r2SCAN+rVV10 gives a (121)-oriented surface of orthorhombic Ba3GeO (space group Pnma, No. 62) (remark: perhaps lowered by a distortion) a surface energy of 0.60 J m-2. HSE06+D3 predicts that orthorhombic CuI (space group Pnma, No. 62) has a computed energy gap of 2.54 eV. Experimentally, CuI (γ, F-43m) has a band gap of 3.1 eV (direct). r2SCAN+rVV10 gives a (110)-oriented surface of cubic Ta2MoAu (space group Fm-3m, No. 225) a surface energy of 2.55 J m-2. r2SCAN meta-GGA gives tetragonal Ni6InSb (space group P4/mmm, No. 123) a ΔHf of -0.09 eV/atom. VASP (PBEsol with hybrid band edges) gives AlN with 50% GaN, doped with 10^15 cm⁻³ Mg, grown at 1400 °C with anion share 1 and 10^0 bar of hydrogen, annealed at 900 °C (remark: hydrogen from H2 or its compound with the anion, whichever gives it the lower chemical potential) an acceptor level measured from the valence-band edge of 0.874 eV. DD-RSH-CAM with spin-orbit coupling predicts that tetragonal BaAg2Cl4 (space group I422, No. 97) has a computed energy gap of 5.88 eV. r2SCAN meta-GGA predicts that trigonal RbLaCu2Sb2 (space group P-3m1, No. 164) has a volume of 28.3 A^3/atom. r2SCAN meta-GGA predicts that NaLiCl2 (space group R-3m) has a ΔHf of -2.07 eV/atom. r2SCAN meta-GGA gives CsKMg2F6 (space group P4/mmm) an energy above the convex hull of competing phases of 37 meV/atom and a cohesive energy per atom of 4.52 eV/atom. r2SCAN meta-GGA predicts that hexagonal Au5Sn (space group P-62m, No. 189) has a magnetization M of 0.00 μ_B/atom. VASP (PBEsol with hybrid band edges) predicts that ZnSe–11% ZnTe solid solution with 10^17 cm⁻³ As doping, grown at 800 °C (anion share 0.5) has a log₁₀ of the hole density in cm⁻³ of 12.23, a log₁₀ solid solubility (cm⁻³) of 16.55 and a solute supersaturation Δμ of 0.132 eV. r2SCAN meta-GGA predicts that tetragonal Ni2Rh2Pt (space group I4/mmm, No. 139) has a D_calc of 13.29 g/cm3, an energy above the convex hull of competing phases of 39 meV/atom, a cohesive energy per atom of 5.20 eV/atom and a DOS(EF) of 1.00 per eV per atom. Our DFT code (PBEsol) predicts that GaN: GaN with 1 Si added and 2 Ga removed, in charge state −2, structure 5b4d4b has an E_rel (start = 0) of -0.55 eV. r2SCAN meta-GGA gives rhombohedral TlNbF6 (space group R-3, No. 148) a volume of 16.2 A^3/atom. the study of doping limits (r2SCAN, against HSE06's band edges) predicts that KZn4P3 (space group R-3m) has an E_pin(p-type) − E_VBM of -0.42 eV and an E_CBM − E_pin for n-type doping of 0.37 eV. r2SCAN meta-GGA gives bowieite (Rh2S3) a D_calc of 6.37 g/cm3, an energy above the convex hull of competing phases of -22 meV/atom and a cohesive energy per atom of 4.57 eV/atom. As measured, Rh2S3 (Pbcn) has a density of 6.4 g/cm³ (orthorhombic) and a cohesive energy of 4.61 eV per atom.